Simulation summary

| compound | symmetry | method | remark | elastic stiffness c11 [GPa] | elastic stiffness c12 [GPa] | elastic stiffness c44 [GPa] |
|---|---|---|---|---|---|---|
| AgNi2In | No. 216 | MACE-MPA-0 (machine-learned potential) | - | 108.6 | 123.5 | 46.58 |
| TiSi2 | No. 225 | PBEsol | doubtful: the cell is unstable against strain in DFT | 2.86 | 142.3 | -55.35 |
| B2 NbRu | - | PBEsol | doubtful: the cell is unstable against strain in DFT | 153.0 | 304.5 | 75.79 |
| TiGe | F-43m | PBEsol | doubtful: the cell is unstable against strain in DFT | 53.79 | 71.96 | -19.09 |